Calculated properties

Formula & System & Method & Remark & ΔE of reaction with adsorbates at infinite separation [eV] \\
\hline
CHC(ads) → C2(ads) + H(ads) on Ru(0001) at a N precoverage of 5.9 nm⁻² & A = 1.02 nm² & optB88-vdW//rev-vdW-DF2 & not checked against measurements; the layer rearranges into a higher form than its reference, and a lower one may exist & 0.72 \\